Calculated properties

## 8H-ZnS, Se substituting for S (site 2 of 4), 1 in 24
MACE-MPA-0 (machine-learned potential) results
substitution energy: 0.27 eV